Au2YSi2 [I4/mmm], +2.25% [110]/[001] shear strain | HSE06 hybrid DFT | calculated band gap 0.0 eV